NaLiS (P4/nmm): calculated and measured properties

Lattice constant c
- calculated, r2SCAN: 6.495 Å
- calculated, PBEsol: 6.486 Å
- calculated, HSE06: 6.493 Å
- expt.: 6.495 Å (anti-PbFCl)

Lattice constant a
- calculated, PBEsol: 3.993 Å
- calculated, HSE06: 4.016 Å
- calculated, r2SCAN: 4.011 Å
- expt.: 4.026 Å (anti-PbFCl)